crystal & space group & case & functional & remark & result \\
\hline
MgHfZnGa & Pmmm, #47 & ε_biax = +2.25% in the (010) plane, all other strains zero & r2SCAN+SOC & - & DOS within ~0.2 eV of E_F 0.317 states/eV per atom; average Fermi velocity 6.477 10⁵ m/s; elastic strain energy 11.72 meV atom⁻¹; mean biaxial stress (tension positive) 4.562 GPa \\
Cu2RhAl3 & Cmmm & - & HSE & - & DOS within ~0.2 eV of E_F 0.162 states/eV per atom \\
Ba2Pd3Ga & Pmm2, #25 & same cell size and shape as Ba2Au3Ga & DFT-LDA & - & DOS within ~0.2 eV of E_F 0.466 states/eV per atom \\
Ta3Ru4Al & Cmmm, #65 & - & HSE & doubtful: the k-mesh, or the interpolation on it, may be too coarse & DOS within ~0.2 eV of E_F 0.558 states/eV per atom \\
Lu4S & R-3m, #166 & same cell size and shape as Sc4S & optB88-vdW & - & DOS within ~0.2 eV of E_F 0.907 states/eV per atom \\
Cd2PbZnSTe3 & Amm2, #38 & same cell size and shape as Cd2HgZnSTe3 & r²SCAN & - & DOS within ~0.2 eV of E_F 0.236 states/eV per atom \\
Ir5Al3 & Cmmm & on the lattice of Pt5Al3 & optB86b-vdW & - & DOS within ~0.2 eV of E_F 0.832 states/eV per atom \\
SrMgZnGa2 & I-4m2, #119 & (110)-plane biaxial strain: +0.75% & mBEEF & - & DOS within ~0.2 eV of E_F 0.413 states/eV per atom; elastic strain energy -0.650 meV atom⁻¹; mean biaxial stress (tension positive) 0.889 GPa \\
MoGeO2 & C2/m, #12 & - & TPSS & doubtful & DOS within ~0.2 eV of E_F 0.336 states/eV per atom \\
Ni5GeAs & P4/mmm, #123 & - & GGA-PBEsol & - & DOS within ~0.2 eV of E_F 0.597 states/eV per atom; Hill-averaged shear modulus G_H 66.26 GPa; VRH Young's modulus 178.8 GPa; elastic stiffness coefficient c11 277.4 GPa; elastic stiffness coefficient c12 135.0 GPa; elastic stiffness coefficient c13 179.1 GPa \\
ordered W0.5Mo0.5Pt & Cmmm, #65 & - & r²SCAN & - & DOS within ~0.2 eV of E_F 0.749 states/eV per atom; average Fermi velocity 4.024 10⁵ m/s; free-carrier plasma energy averaged over all directions 5.902 eV; orientation-averaged ρλ product 8.444 10⁻¹⁶ Ω m² \\
Si5C & P3m1, #156 & ε_biax = +1.6% in the (0001) plane, all other strains zero & GGA-PBEsol & - & DOS within ~0.2 eV of E_F 0.122 states/eV per atom; elastic strain energy 5.438 meV atom⁻¹; mean biaxial stress (tension positive) 3.210 GPa \\
Sc2VAlN & P4/mmm, #123 & - & GGA-PBEsol & - & DOS within ~0.2 eV of E_F 0.588 states/eV per atom; spin polarization near E_F -25.47 %; Hill-averaged shear modulus G_H 92.50 GPa; VRH Young's modulus 226.1 GPa; elastic stiffness coefficient c11 266.6 GPa; elastic stiffness coefficient c12 28.58 GPa \\
Ag2CuSbTe4 & I-42m, #121 & - & DFT-LDA & - & DOS within ~0.2 eV of E_F 0.466 states/eV per atom \\
GeSiC & P3m1, #156 & P = 6 GPa & DFT-LDA & - & DOS within ~0.2 eV of E_F 0.189 states/eV per atom \\
SrHg2Ge2 & I4/mmm, #139 & - & HSE & - & DOS within ~0.2 eV of E_F 0.254 states/eV per atom \\
Au2PdSn & I-4m2 & - & r²SCAN & - & DOS within ~0.2 eV of E_F 0.414 states/eV per atom; average Fermi velocity 7.819 10⁵ m/s; free-carrier plasma energy averaged over all directions 6.560 eV; ab-plane unscreened plasma frequency 6.602 eV; ħω_p,c 6.476 eV; orientation-averaged ρλ product 10.31 10⁻¹⁶ Ω m² \\
Hf2WAl3 & R-3m, #166 & - & GGA-PBEsol & - & DOS within ~0.2 eV of E_F 0.654 states/eV per atom; Hill-averaged shear modulus G_H 98.30 GPa; VRH Young's modulus 242.3 GPa; elastic stiffness coefficient c11 268.8 GPa; elastic stiffness coefficient c12 85.51 GPa; elastic stiffness coefficient c13 91.56 GPa \\
CaSn2Sb & P4/mmm, #123 & (001)-plane biaxial strain: -1.5% & HSE & - & DOS within ~0.2 eV of E_F 0.451 states/eV per atom; mean biaxial stress (tension positive) -1.270 GPa \\
IrPdZnGa & F-43m, #216 & - & GGA-PBEsol & - & DOS within ~0.2 eV of E_F 0.389 states/eV per atom; average Fermi velocity 6.128 10⁵ m/s; free-carrier plasma energy averaged over all directions 6.158 eV; orientation-averaged ρλ product 10.61 10⁻¹⁶ Ω m² \\
ordered Al0.5Ga0.5Pd & Cmcm, #63 & - & AM05 & - & DOS within ~0.2 eV of E_F 0.334 states/eV per atom \\
TaMoGe2Si2 & C2/m, #12 & - & HSE & - & DOS within ~0.2 eV of E_F 0.224 states/eV per atom \\
MgVCl6 & R-3, #148 & - & r²SCAN & doubtful: the run may have ended in a false, metastable or unconverged electronic or spin state & DOS within ~0.2 eV of E_F 0.547 states/eV per atom \\
Mg3Ca & Pm-3m, #221 & same cell size and shape as Mg3Y & r²SCAN & - & DOS within ~0.2 eV of E_F 0.566 states/eV per atom \\
Ge5C3 & Cm, #8 & (001)-plane biaxial strain: +2% & v2-sregTM & - & DOS within ~0.2 eV of E_F 0.078 states/eV per atom \\
ordered Sn0.3Si0.7 & Imm2, #44 & - & GGA-PBEsol & - & DOS within ~0.2 eV of E_F 0.109 states/eV per atom; Hill-averaged shear modulus G_H 38.81 GPa; VRH Young's modulus 98.82 GPa; polycrystalline Poisson's ratio ν (Hill average) 0.273; empirically predicted hardness H_V 5.860 GPa; polycrystalline longitudinal sound velocity 5.680 km s⁻¹ \\
Pt2Ag & P-3m1, #164 & - & r²SCAN & - & DOS within ~0.2 eV of E_F 0.928 states/eV per atom; average Fermi velocity 4.903 10⁵ m/s; free-carrier plasma energy averaged over all directions 7.208 eV; ab-plane unscreened plasma frequency 7.903 eV; ħω_p,c 5.563 eV; orientation-averaged ρλ product 6.416 10⁻¹⁶ Ω m² \\
Pd3TeS3Se2 & P3m1, #156 & - & rVV10 & - & DOS within ~0.2 eV of E_F 0.420 states/eV per atom \\
V5Mo & C2/m, #12 & - & HISS & doubtful: it relaxed to a cell whose proportions differ from the given one's by over 8% & DOS within ~0.2 eV of E_F 0.711 states/eV per atom \\
Zr3Se2Te4 & P-3m1, #164 & - & rev-vdW-DF2 & - & DOS within ~0.2 eV of E_F 0.315 states/eV per atom \\
Li2PtGa & F-43m, #216 & - & rSCAN & - & DOS within ~0.2 eV of E_F 0.323 states/eV per atom; average Fermi velocity 9.093 10⁵ m/s \\
Y2Sc2CAs2 & I4/mmm, #139 & same cell size and shape as Y2Sc2CSb2 & SCAN & - & DOS within ~0.2 eV of E_F 0.960 states/eV per atom \\